Computed values

## Ca5Ag4Zn (101) surface in P4/mmm, 10.7 Å film
DFT (LDA) results
N(E) within ~0.2 eV of E_F: 0.689 states/eV per atom

## CaScTaIr2 in I-4m2, (100) surface, 4.3 Å film
DFT (r2SCAN) results
N(E) within ~0.2 eV of E_F: 0.987 states/eV per atom

## InSnSb (11-20) surface in P6_3mc, 8.5 Å film
HISS results
N(E) within ~0.2 eV of E_F: 0.259 states/eV per atom

## BaPdGeSi2 in I4mm
hybrid DFT (HSE06) results
N(E) within ~0.2 eV of E_F: 0.310 states/eV per atom

## Ir3PtGa4 (110) surface in P4/mmm, 8.2 Å film
HISS results
N(E) within ~0.2 eV of E_F: 0.261 states/eV per atom

## Co2NiSi3, film, in (11-20) orientation,, about 8 Å thick ({110} on the underlying cubic axes), with Mn for the outermost Co
r2SCAN-L results
N(E) within ~0.2 eV of E_F: 0.639 states/eV per atom

## CaSn2Bi2 (10-11) surface in R-3m, 11.6 Å film
SOGGA results
N(E) within ~0.2 eV of E_F: 0.465 states/eV per atom

## CoCu4Al5 (100) surface in C2/m, 20.0 Å film
r2SCAN+rVV10 results
N(E) within ~0.2 eV of E_F: 0.375 states/eV per atom